We ran LAK on r2SCAN geometries on an O atom (bonded to 1 In, 1 Ga and 2 Zn; 2.41 Å from the defect) at an O vacancy (charge +2; the missing O was bonded to 2 In and 2 Zn; nearest metals Zn at 1.6 Å, Zn at 1.9 Å, In at 2.5 Å, In at 2.6 Å and Ga at 3.0 Å) in amorphous InGaZnO4 (cooled at 270 K/ps) (remark: such values missed their lab check; a learned potential made the glass; includes a lasting rearrangement of the glass) and found that its ¹⁷O NMR quadrupolar coupling parameter C_Q is -1.89 MHz.
We ran r2SCAN meta-GGA on an O atom (bonded to 1 In, 1 Ga and 1 Zn; 2.69 Å from the defect) at interstitial H (charge -1; as H on metal; nearest metals Zn at 1.7 Å, In at 2.0 Å, Ga at 2.7 Å, In at 3.2 Å and In at 3.3 Å) in In-Ga-Zn oxide (amorphous, 2:1:1 metal atomic ratio) (remark: such values missed their lab check; a learned potential made the glass; usually not the lowest form at this charge) and found that its ¹⁷O NMR quadrupolar coupling parameter C_Q is 5.88 MHz and its η (EFG) is 0.66.
When an O atom (bonded to 2 In and 2 Zn at 2.00 to 2.32 Å) in amorphous In-Zn oxide (In:Zn = 1:1) (defect-free, quenched sample 2) is calculated with r2SCAN with semicore states (remark: such values missed their lab check; a learned potential made the glass), the ¹⁷O NMR quadrupolar coupling parameter C_Q is -2.46 MHz.
When an O atom (bonded to 3 Ga; 2.50 Å from the defect) at an O vacancy holding two H (charge +2; as one H on metal and a hydroxyl; the missing O was bonded to 4 Ga; nearest metals Ga at 1.8 Å, Ga at 2.1 Å, Ga at 2.2 Å, Ga at 2.4 Å and Ga at 3.3 Å) in amorphous Ga2O3 is calculated with HSE06 on r2SCAN geometries (remark: such values missed their lab check; a learned potential made the glass), the ¹⁷O NMR quadrupolar coupling parameter C_Q is -4.92 MHz.
We ran r2SCAN meta-GGA on an O atom (bonded to 4 Ga; 3.26 Å from the defect) at interstitial H (charge +1; as a hydroxyl; nearest metals Ga at 2.5 Å, Ga at 2.5 Å, Zn at 2.5 Å, Zn at 2.5 Å and Ga at 2.6 Å) in amorphous gallium zinc oxide with an atomic Ga:Zn ratio of 5:1 (remark: such values missed their lab check; a learned potential made the glass; includes a lasting rearrangement of the glass) and found that its ¹⁷O NMR quadrupolar coupling parameter C_Q is -2.17 MHz and its η (EFG) is 0.87.
We ran r2SCAN meta-GGA on an O atom (bonded to 4 In; 3.94 Å from the defect) at interstitial H (charge -1; as a hydroxyl; nearest metals In at 2.6 Å, In at 2.7 Å, In at 2.8 Å, In at 2.8 Å and Zn at 3.1 Å) in In-Ga-Zn oxide (amorphous, 4:2:3 metal atomic ratio) (remark: such values missed their lab check; a learned potential made the glass; it may ionize in a larger cell; metals trap two of the electrons, and in HSE06 such forms are almost never as stable as charge +1; includes a lasting rearrangement of the glass) and found that its ¹⁷O NMR quadrupolar coupling parameter C_Q is 2.65 MHz and its η (EFG) is 0.27.